Simulation summary

With MACE-MPA-0 (machine-learned potential), we obtain for cubic hafnium oxide in Fm3̄m, cubic (at 8 GPa) an enthalpy with the P42/nmc phase taken as zero of 11.70 meV per atom. Calculations on zirconia in Pca2₁, orthorhombic (at 7.5 GPa) with LDA (VWN) (remark: doubtful: it includes the strain energy of another functional's geometry) yield an enthalpy with the P42/nmc phase taken as zero of 5.200 meV per atom.